Crystal & Symmetry & Theory & Remark & Result \\
\hline
K₃CrS₄ & Fmm2 & r2SCAN+rVV10 & - & volume 27 A^3/atom \\
Ag₃Cd₂PuO₆ & C2/m & r2SCAN & - & VB1–VB2 splitting in the spin channel of the VBM 0.07 eV \\
NaNi4(CO3)3(OH)3·3H2O & P63 & r2SCAN+U+rVV10 & - & elastic stiffness C11 114 GPa; elastic stiffness C12 50.1 GPa; elastic stiffness C13 45.1 GPa; elastic stiffness C33 125 GPa; elastic stiffness C44 45.8 GPa \\
C₁₀H₁₆N₆O₄S & P1̄ & r2SCAN+rVV10 & - & volume 9 A^3/atom \\
Fe2PtAu & Pmmm & r2SCAN & - & magnitude of the Fe spin magnetic moment with spin-orbit coupling 3.21 μB; magnitude of the Pt spin magnetic moment with spin-orbit coupling 0.39 μB; total spin magnetic moment with spin-orbit coupling 6.68 μB per formula unit \\
La3Ni7Rh2 & R-3m & r2SCAN & - & E_f -0.3 eV/atom \\
Sr₂Al₇ & P3̄m1 & r2SCAN & - & Al–Al nearest-neighbor distance 2.69 Å; Sr–Al nearest-neighbor distance 3.29 Å \\
NaPdTeO6 & P-31c & r2SCAN & - & N(EF) including spin-orbit coupling 0.51 per eV per atom \\
CsLaHgTe₃ & Cmcm & r2SCAN+rVV10 & - & occupied Hg 5d band center relative to the valence band maximum -6.78 eV; Te 5s orbital occupancy per atom 1.8; occupied Te 5s band center relative to the valence band maximum -10.31 eV; Te 5p orbital occupancy per atom 4.8; occupied Te 5p band center relative to the valence band maximum -1.50 eV \\
C28H22Cl2CuN6O2S2 & P-1 & r2SCAN+rVV10 & - & electric field gradient Vzz at Cl 13.9 ×10²¹ V/m²; electric field gradient asymmetry η at the chlorine nucleus 0.20; Cl quadrupolar coupling magnitude 27.4 MHz; highest NQR transition frequency for Cl 13.8 MHz \\
Sr₂Ru₃B₅ & C2 & r2SCAN & - & mean ε2 over 800–2500 nm (interband only, no Drude term) 17 \\
NiIrAsO₆ & P3̄1c & r2SCAN+U & - & magnetic moment 0.0 μB/atom \\
HfTaMn & Imma & r2SCAN & - & interband contribution to ε2 at 3 eV 17; interband contribution to ε2 at 5 eV 9.8 \\
Ta₆W₂Mo & C2/m & r2SCAN & - & width of the hyperbolic region 0.00 eV; mean ε2 over 800–2500 nm (interband only, no Drude term) 32 \\
Ba₂MgIn & Imm2 & r2SCAN & - & Mg–In nearest-neighbor distance 2.95 Å; Ba–In nearest-neighbor distance 3.70 Å \\
CrTiNbO6 & P42nm & r2SCAN+U & - & average Cr Bader charge 1.93 e; average Ti Bader charge 2.42 e; average Nb Bader charge 2.91 e; average O Bader charge -1.21 e \\
ScPd₂Cu₃ & C2/c & r2SCAN & - & ρλ product along the least favorable axis 20.7 ×10⁻¹⁶ Ω m² \\
Bi₆MnTe₁₀ & R3̄m & r2SCAN+rVV10 & - & magnitude of the Mn spin magnetic moment with spin-orbit coupling 4.48 μB; total spin magnetic moment with spin-orbit coupling 4.98 μB per formula unit \\
Rb3CeY2S6 & C2/m & r2SCAN+rVV10 & - & electric field gradient Vzz at Y 2.13 ×10²¹ V/m²; electric field gradient asymmetry η at the yttrium nucleus 0.02 \\
ScPd₆Cu & Fm3̄m & r2SCAN & metallic, and in good metals electrons carry most of the heat & B/G ratio 3.78; longitudinal sound velocity vL 4.64 km s⁻¹; transverse speed of sound 2.05 km s⁻¹; mean sound speed 2.32 km s⁻¹; Debye temperature θD 280 K; lower limit of lattice thermal conductivity 0.80 W/mK \\
MnFeCo₆ & Amm2 & r2SCAN & - & magnetic moment 2.2 μB/atom \\
La₇Ni₂Ag & P4/mbm & r2SCAN & - & average La Bader charge 0.68 e; average Ni Bader charge -1.63 e; average Ag Bader charge -1.51 e \\
ScPtGa₅ & P4/mmm & r2SCAN & - & mean Sc Bader volume 11.3 Å3; mean Pt Bader volume 22.7 Å3; mean Ga Bader volume 17.4 Å3 \\
Zr3MnRu4 & P4/mmm & r2SCAN & - & elastic stiffness C11 339 GPa; elastic stiffness C12 117 GPa; elastic stiffness C13 108 GPa; elastic stiffness C33 344 GPa; elastic stiffness C44 70.9 GPa; elastic stiffness C66 81.7 GPa \\
BaCoGa₄ & Pmma & r2SCAN & - & density of states at the Fermi energy 0.41 per eV per atom \\
Li₃LaI₆ & C2 & r2SCAN shifted to the HSE06 gap + SOC & - & refractive index at 589 nm normal to the ab plane 2.08; refractive index for 589 nm light polarised parallel to the a-axis 2.10; refractive index at 589 nm for light polarized along b 2.11 \\
C₂H₈NNaO₆P₂ & P1̄ & r2SCAN+rVV10 & - & elastic stiffness C24 -2.5 GPa; elastic stiffness C25 2.6 GPa; elastic stiffness C26 4.4 GPa; elastic stiffness C34 -8.5 GPa; elastic stiffness C35 5.2 GPa; elastic stiffness C36 2.1 GPa \\
Bi₆GaNb₃O₁₈ & P1 & r2SCAN & - & Bi 6s orbital occupancy per atom 1.8; occupied Bi 6s band center relative to the valence band maximum -7.91 eV; Bi 6p orbital occupancy per atom 1.3; occupied Bi 6p band center relative to the valence band maximum -3.38 eV; Ga 4s orbital occupancy per atom 0.5; occupied Ga 4s band center relative to the valence band maximum -5.78 eV \\
Sr₂PaSe₄ & Pbam & r2SCAN+rVV10 & - & electric field gradient Vzz at Sr 3.57 ×10²¹ V/m²; electric field gradient asymmetry η at the strontium nucleus 0.70; Sr quadrupolar coupling magnitude 26.3 MHz; highest NQR transition frequency for Sr 4.21 MHz \\
Sr₂YPt₄Sn₃ & P4̄m2 & r2SCAN & - & ratio of absorption cross-section to particle volume for a small sphere suspended in water at wavelengths of 400 to 700 nm 23 μm²/μm³; ratio of absorption cross-section to particle volume for a small sphere suspended in water at wavelengths of 700 to 1350 nm 8.3 μm²/μm³ \\
InZrF₅ & P2₁/c & r2SCAN & - & volume 15 A^3/atom \\
Fe₂NiAl & P4/mmm & r2SCAN & - & ρλ product along the least favorable axis 12.4 ×10⁻¹⁶ Ω m²; spin polarisation of the current 6 % \\